We ran r²SCAN+D3(BJ) on H substituting for O (site 3 of 3) in β-SeO2 in Pmc21 (1 in 16) and found that its energy of substitution is 2.4 eV. We ran hybrid DFT (HSE06) on cadmium at the aluminum position (Cd_{Al}) (11-fold site) in Ni6ZnAl8 in #148 (1 in every 16 substituted) and found that its energy of substitution is 1.6 eV.